Calculated properties

compound & space group & method & calculated band gap Eg [eV] & measured \\
\hline
W4NiGaS8 & F-43m & HSE12s & 0.00 & - \\
Mg2GeSe4 & Fd-3m & HSE06 & 0.19 & Mg2GeSe4 (orthorhombic, Pnma): band gap = 2.02 eV (single crystal) \\